TlZnPO4 in P21 was studied in HSE06, where its average volume per atom equals 15.6 Å^3/atom.
Ga<sub>3</sub>HfNi<sub>12</sub> in P4/mmm was studied in r²SCAN, where its average volume per atom equals 11.4 Å^3/atom.